First-principles data

r²SCAN predicts that the (100) surface of Al1 C1 Ta3 (Pm-3m) has a surface energy of 1.67 J/m^2.
HSE06 predicts that SrLa2Se4 (I-42d) has a theoretical smallest direct band-gap energy Eg,dir of 2.65 eV, a ρ_calc of 5.94 g/cc and an energy above the convex hull of competing phases of -5 meV atom⁻¹.